DFT results

rhombohedral Ti2Au2C (space group No. 166) by MS2 → E_f -0.56 eV atom⁻¹
C10H24P2O4 (space group C2/m), +2% uniaxial strain along [001], other dimensions held by rVV10 → nearest-neighbor distance averaged over all atoms 1.213 Å, distance from oxygen to the closest atom in its first coordination shell 1.270 Å, maximum first-shell bond length around oxygen 1.270 Å
cubic NaIn3 (space group No. 221) by HSE06 hybrid DFT → N(E) within ~0.4 eV of E_F 0.375 states/eV per atom
tetragonal SiS2 (space group No. 122), under 3 GPa by DFT-LDA → reciprocal of the direction-averaged inverse hole effective mass 0.947 m0
tetragonal Co4LiIn3 (space group No. 123) by DFT (PBEsol) → N(E) within ~0.2 eV of E_F 0.875 states/eV per atom, spin polarization around the Fermi energy -49.61 %, Voigt–Reuss–Hill shear modulus 40.49 GPa, E_Hill 109.7 GPa, elastic stiffness coefficient c11 134.3 GPa, elastic stiffness coefficient c12 122.1 GPa
CaPdMn (space group Imma) by r2SCAN meta-GGA (remark: not the ground state) → net magnetization 1.26 μB/atom
tetragonal LuRu2GeSi (space group No. 107) by r2SCAN meta-GGA → E_f -0.80 eV atom⁻¹
CaTiN2 (space group I-42d) by MACE-MPA-0 (machine-learned potential) (remark: doubtful: the cell is unstable against strain in DFT) → Voigt–Reuss–Hill shear modulus 30.79 GPa, E_Hill 83.37 GPa, elastic stiffness coefficient c11 206.3 GPa, elastic stiffness coefficient c12 79.34 GPa, elastic stiffness coefficient c13 94.20 GPa, elastic stiffness coefficient c33 80.89 GPa